Simulation summary

Tl₂PuTe₃ (C2/m) / r2SCAN+rVV10 / density of states at the Fermi level with spin-orbit coupling 0.57 per eV per atom
TiNbSn (Cmcm) / r2SCAN meta-GGA / density of states at the Fermi level with spin-orbit coupling 0.50 per eV per atom